Computed values

Q: What does PBEsol on HSE06 geometries give for an Al atom occupying a Ti lattice site in antiferrodistortive strontium titanate (charge 0, spin 1/2, about C1 symmetry, nucleus: O with 2 Ti at 1.95 to 2.01 Å and 2 Sr at 2.64 to 2.65 Å, 2.72 Å from the atom with the most spin) (remark: this charge is never the stable one; some of the distortion may be the host's own)?
A: The isotropic ¹⁷O HFCC is -4.71 MHz, the axial component of the ¹⁷O hyperfine tensor, (A∥ − A_iso)/2 is -12.7 MHz, the ¹⁷O quadrupolar coupling constant CQ is -1.23 MHz and the ∫(ρ↑ − ρ↓) dV over the atom's Voronoi cell is 0.082 electrons.

Q: What does r2SCAN give for Mo at the Rh Σ3 (112)[1-10] symmetric tilt GB (fcc) (solute at the Rh site with the most free volume, 1 atom per 0.71 nm²) (remark: this method missed its lab check)?
A: The energy change on moving the solute from a substitutional site in bulk Rh to the segregation site is 0.26 eV.

Q: What does rev-vdW-DF2 give for the reaction Me-amd* → CH3NC(CH3)NCH2* + H* on Al-terminated θ-CuAl2(001) (Me-amd: N,N'-dimethylacetamidinate) (remark: not checked against measurements)?
A: The ΔE of reaction with adsorbates at infinite separation is 0.19 eV.

Task: estimate the LAK on r2SCAN geometries result for a Zn atom (bonded to 4 O; 2.74 Å from the defect) at an O vacancy (charge +2; the missing O was bonded to 1 In, 1 Ga and 1 Zn; nearest metals Ga at 2.2 Å, In at 2.3 Å, Zn at 2.3 Å, Zn at 2.7 Å and Zn at 3.2 Å) in amorphous InGaZnO4 generated with a cooling rate of 3 K/ps (remark: such values missed their lab check; a learned potential made the glass).
Answer: C_Q(⁶⁷Zn) 25.7 MHz

Task: estimate the HSE06 result for Si dangling bond with two N and one O back bonds near the Si(001)/Si4O5N2 interface (4.1 Å into the amorphous Si4O5N2 from interface 1, total charge 0, reaction: Si• + HF → Si-F + H) (remark: one path at one site in one model; not checked against measurements).
Answer: barrier for the forward reaction 2.10 eV, activation energy of the reverse reaction 1.57 eV and reaction energy, ΔE 0.53 eV

Task: estimate the ωB97M-V//ωB97X-D3(BJ) result for the gas-phase abstraction Nb((CH3)3CN)(N(CH3)2)3 + H → Nb((CH3)3CN)(CH3NCH2)(N(CH3)2)2 + H2 (remark: this method missed its lab check on activation energies).
Answer: 298 K activation enthalpy for the doublet channel measured from the separated-reactant asymptote 13.9 kJ/mol

Task: estimate the LDA on PBEsol geometries result for randomly placed Os atoms on Si sites in OsSi (Pm-3m) (6.1 per 100 lattice sites, or 12% of the Si sites) (remark: run without spin, though such a defect may be magnetic).
Answer: Fermi-level DOS per atom 0.33 states/(eV atom)

Q: What does optB86b-vdW on r2SCAN geometries give for Mg diffusion by exchange with a vacancy in ruthenium aluminide (Pm-3m, no. 221) (substitutional on the Ru site, paired with V_Ru) (remark: the same calculation in r2SCAN missed its lab check; an upper bound)?
A: The activation energy of diffusion at a fixed vacancy concentration is 2.03 eV.

Task: estimate the LDA result for Li+V co-substituted AlN in the zinc blende structure (cation site fractions: Li 4.17%, V 4.17%) (fully relaxed Al44Li2V2N48 supercell, one special quasi-random structure) (remark: not checked against measurements).
Answer: a lattice parameter 4.352 Å

Task: estimate the RPBE//rev-vdW-DF2 result for the elementary step CH3CH2CHCH2* + * → CH3CHCHCH2* + H* on Mo(110).
Answer: activation energy from the adsorbed reactant 0.43 eV and transition-state energy relative to the gas-phase reactant -0.21 eV

Task: estimate the PBEsol result for KNbO3 with the perovskite structure (film orientation: (001), biaxial strain: 0%, SG: R3m, axes: pseudocubic, a ≤ b) (remark: the same calculation in r2SCAN+rVV10 missed its lab check; the cell is polar, so this may be a frozen ferroelectric's response; r2SCAN+rVV10 missed a lab check of how strain shifts anatase's soft mode).
Answer: soft-mode wavenumber along a 201 1/cm, polar soft-mode frequency ωSM along b 201 1/cm, ω_soft (E ∥ c) 203 1/cm, fraction of the a-axis ionic permittivity due to the soft mode 0.54, soft-mode fraction of the ionic dielectric tensor component ε_ion,bb 0.54 and soft-mode fraction of the ionic dielectric constant along c 0.71

Task: estimate the ωB97M(2)//PBE0-D3(BJ) result for the gas-phase reaction Co(iPrCp)2 → Co(iPrCp) + iPrCp (remark: not checked against measurements; far from the other functionals; a ground state's spin is unsure).
Answer: enthalpy of bond dissociation at 298 K 470.9 kJ/mol

Task: estimate the r2SCAN+rVV10 result for a free-standing (001) film of 6 cation layers cut from polar orthorhombic (Pca21) ZrO2 (polar axis c, with 1 × (O replaced by 2 Cl) on each face per 27 Å² cell, faces named by its polarization as cut) (remark: not checked against measurements; the film left that phase as it relaxed, and what it became depends on the search).
Answer: expansion (+) or contraction (−) of the 1–2 cation layer spacing relative to bulk (numbering starts at the face the polarization points toward) -7.1 %, expansion (+) or contraction (−) of the 2–3 cation layer spacing relative to bulk (numbering starts at the face the polarization points toward) 6.6 %, expansion (+) or contraction (−) of the 3–4 cation layer spacing relative to bulk (numbering starts at the face the polarization points toward) -7.2 %, expansion (+) or contraction (−) of the 4–5 cation layer spacing relative to bulk (numbering starts at the face the polarization points toward) 6.6 % and expansion (+) or contraction (−) of the 5–6 cation layer spacing relative to bulk (numbering starts at the face the polarization points toward) -7.1 %

Task: estimate the r2SCAN+rVV10 result for the reaction Si-C + HF → Si-F + H-C of one molecule with one Si-C bond in a-SiCN:H (39 at.% H, Si36N22C28H54) (one site picked for a low TS, d(Si–C) = 1.87 Å, CN(attacked Si) = 4 C, CN(leaving C) = 1 H + 3 Si, angles to the bond at C = 85°, 104°, 123°) (remark: the glass is a bond-switching model).
Answer: ΔZPE of the pre-reaction complex (vs. free molecule + bare glass) 0.07 eV, ΔE_ZPE at the TS (vs. free gas + empty glass) -0.06 eV and reaction-energy zero-point correction ΔZPE (free gas and pristine glass as reference) 0.13 eV

Q: What does r2SCAN-D4//PBE0-D3(BJ) give for the gas-phase reaction IrCl(CO)2 → Ir(CO)2 + Cl (remark: not checked against measurements; spin-orbit coupling is treated only roughly)?
A: The enthalpy of bond dissociation at 298 K is 403.1 kJ/mol.

Q: What does LAK + Boltzmann transport give for L12 Al3Li(111) roughened by 0.5 monolayer of its own atoms on random lattice sites (mean of 2 samples, 111 Å² surface cell) (remark: the same calculation in r2SCAN missed its lab check on pure metals)?
A: The 1 - p (0 for a specular surface) is 0.894 and the (ρ − ρ_bulk)·d per surface of a thick film is 13.19 μΩ cm nm.